Computed values

LAK on r²SCAN geometries run on amorphous InGaZnO4, O atom (bonded to 2 In, 1 Ga and 1 Zn; 3.89 Å from the defect) at interstitial H (charge -1; as a hydroxyl; nearest metals Ga at 2.3 Å, In at 2.4 Å, Ga at 2.4 Å, Ga at 2.6 Å and In at 3.0 Å) (remark: such values missed their lab check; a learned potential made the glass; metals trap two of the electrons, and in HSE06 such forms are almost never as stable as charge +1; includes a lasting rearrangement of the glass) finished: ¹⁷O QCC (C_Q) = 2.47 MHz
DD-PBE0 on r²SCAN geometries run on extra Ba atom in organosilicate glass (SiCOH) with CH2 as a quarter of its bridges, charge q = +2, average of all cells (remark: not checked against measurements; the glass is a bond-switching model) finished: overall barrier to travel 10 Å from the most stable position = 1.62 eV
PBEsol (partly with r²SCAN force constants) + T-matrix and Boltzmann transport run on diamond (carbon), substitutional Mo impurity, q = +1, S = 1/2, n_def = 1 × 10²⁰ cm⁻³, no scattering by free electrons or holes (remark: the same calculation in r2SCAN missed its lab check on dopants that give free carriers; leaves out scattering by the defect's spin or reorientation; rough, as its electronic state depends on the k-points; sensitive to a small gap between the defect's levels) finished: mean phonon-defect scattering rate τ⁻¹ at 4 THz from the force-constant perturbation V_K alone = 88 ns⁻¹, mean phonon-defect scattering rate τ⁻¹ at 6 THz from the force-constant perturbation V_K alone = 190 ns⁻¹, mean phonon-defect scattering rate τ⁻¹ at 8 THz from the force-constant perturbation V_K alone = 83 ns⁻¹, mean phonon-defect scattering rate τ⁻¹ at 12 THz from the force-constant perturbation V_K alone = 190 ns⁻¹, mean phonon-defect scattering rate τ⁻¹ at 16 THz from the force-constant perturbation V_K alone = 210 ns⁻¹, mean phonon-defect scattering rate τ⁻¹ at 24 THz from the force-constant perturbation V_K alone = 120 ns⁻¹
hybrid DFT (HSE06) run on 4H-carborundum in P63mc, Co at an interstitial site, 4H polytype, charge 0, spin 1/2, about Cs symmetry, nucleus: Si with 4 C at 1.86 to 1.98 Å and 1 Co at 2.24 Å, 2.24 Å from the atom with the most spin (remark: this charge is never the stable one; the isotropic part lacks core polarization) finished: ²⁹Si isotropic hyperfine coupling constant = 11.5 MHz, anisotropic HF interaction constant b for ²⁹Si (defined by A∥ = a + 2b) = -0.24 MHz